DFT results

According to r2SCAN+rVV10, ordered Zr$_{0.75}$Ti$_{0.25}$S$_{2}$ (R$\bar{3}$m, rhombohedral) (external pressure of 2 GPa) has a calculated direct band gap of 0.506 eV.
At the r2SCAN level, Ca2Au3 (P-3m1) (on the lattice of Ca2Cu3) shows an electronic DOS in a window of about ±0.2 eV centered on the Fermi energy of 0.348 states/eV per atom, a polarization-averaged intraband plasma energy of 3.675 eV, an intraband plasma frequency ω$_{p}$ (E ∥ ab) of 3.814 eV, a free-carrier plasma energy in the c direction of 3.380 eV, a ρ$_{0λ}$ averaged over transport directions of 23.39 10⁻¹⁶ Ω m² and a resistivity–mean free path product in the basal plane of 22.64 10⁻¹⁶ Ω m².
According to HSE06, ZrGaCd$_{2}$ (I4/mmm, tetragonal) (lattice parameters set to ZrGaTl$_{2}$ values) has a lowest zone-center optical phonon frequency (negative if imaginary) of 61.64 cm-1.
According to PBEsol, Sr$_{6}$Ag$_{3}$AlSn$_{2}$ (C2, monoclinic) (-1% uniaxial strain parallel to [001]) has a lattice parameter a of 10.63 Å, a b-axis lattice constant of 12.17 Å, a length of lattice vector c of 6.435 Å, a calculated density of 4.868 g/cm3, a mean nearest-neighbor separation of 3.043 Å and a shortest Ag–neighbor distance in the first coordination shell of 2.712 Å.
According to PBEsol, Cu$_{2}$CdTiSTe$_{3}$ (Cm, monoclinic) (remark: without LO-TO splitting) has a highest phonon wavenumber at q = 0 (without LO–TO splitting) of 390 cm-1.
According to rVV10, AgAuCl$_{4}$ (C2/c, monoclinic) (remark: without LO-TO splitting) has a highest phonon wavenumber at q = 0 (without LO–TO splitting) of 321 cm-1.
According to HSEsol, Cd$_{3}$HgZn$_{2}$Te$_{3}$Se$_{3}$ (Cm, monoclinic) has a calculated bandgap energy of 1.05 eV.
According to PET-OMat-S (machine-learned potential), CdAs2 (I4122) (-3% biaxial strain in the (110) plane) has a lowest zone-center optical phonon frequency (negative if imaginary) of 41.16 cm-1.
At the r2SCAN level, CrIr$_{3}$ (Pm$\bar{3}$m, cubic) (+3% uniaxial strain parallel to [111]) shows an electronic DOS in a window of about ±0.2 eV centered on the Fermi energy of 0.688 states/eV per atom, an average Fermi velocity of 5.777 10⁵ m/s, a spin polarisation of the electronic states near the Fermi level of 40.15 %, a largest on-site spin moment of 2.490 μB, an elastic strain energy of 22.65 meV/atom and an applied uniaxial stress (σ > 0 for tension) of 16.91 GPa.
According to LDA (VWN), CaTi$_{2}$Pt$_{2}$ (I4/mmm, tetragonal) (lattice parameters set to CaZr$_{2}$Pt$_{2}$ values) has an electronic DOS in a window of about ±0.2 eV centered on the Fermi energy of 0.724 states/eV per atom.
According to MACE-MPA-0 (machine-learned potential), Ti$_{2}$TaWN$_{4}$ (I4/mmm, tetragonal) has a G$_{H}$ of 74.72 GPa, a VRH-averaged elastic modulus E of 206.7 GPa, an elastic modulus C$_{11}$ of 578.1 GPa, an elastic modulus C$_{12}$ of 152.6 GPa, an elastic modulus C$_{13}$ of 141.3 GPa and an elastic modulus C$_{33}$ of 626.2 GPa.
At the HSE06+D3 level, In$_{2}$S$_{2}$Se (R$\bar{3}$m, rhombohedral) shows a calculated density of 5.247 g/cm3, a mean nearest-neighbor separation of 2.595 Å, a lattice parameter a of 3.847 Å, a length of lattice vector c of 27.61 Å and an avg. NN distance at the In site (6 neighbors) of 2.714 Å.